Calculated properties

PdPtIn3 in P2/m, No. 10
functional: r2SCAN
mean bond length between the Pd site and its 10 nearest neighbours: 2.872 Å